Ba$_{2}$YInSe$_{5}$ (010) surface [Cmc2$_{1}$] / r²SCAN / ionization energy: 5.4 eV
ZrNbC$_{2}$ [R-3m] / anisotropic Eliashberg theory in PBEsol / superconducting transition temperature from anisotropic Eliashberg theory: 3.9 K
3R-silver ferrite / r²SCAN+U / bulk modulus K: 149 GPa
Nb$_{2}$Zn$_{3}$Al [P6$_{3}$/mmc] / r²SCAN / bulk modulus K: 156 GPa